Computed values

Formula  Symmetry  System  Functional  Remark  Static dielectric constant κ
BaSrF₄  #123  -  PBEsol  doubtful  7.9
BaCdOSe  P63mc  -0.75% biaxial strain in the (0001) plane  PBEsol  -  11.7